clean amorphous InGaZnO4 with adsorbed GeH4 (coverage 0.86 per nm², intact) was studied in rev-vdW-DF2//r2SCAN+rVV10 (remark: not checked against measurements; one small patch, and a learned potential made the glass), where its E_ad (negative values indicate attraction to the surface) equals -0.51 eV.
An N atom (in C6H20HfN3O3Sn; bonded to 2 C and Sn; one of 2 alike) of the adsorbed product of the step Hf-O-H* + Sn(NMe2)4 → Hf-O-Sn(NMe2)3* + HNMe2 (earlier: HfCl4 binds at O-H and loses Cl as HCl, then H2O replaces the grafted group's Cl with OH, releasing HCl (three times)) on α-cristobalite SiO2(101) surface with 4.9 single silanol groups per nm² (coverage 0.61 per nm²) was studied in HSE06 ΔSCF on r2SCAN+rVV10 geometries (remark: its lab check passed, but had no case like this; the product may have lower forms), where its N 1s BE (vs. E_vac of the adsorbate-free surface, one-point calibration to experiment) equals 404.17 eV.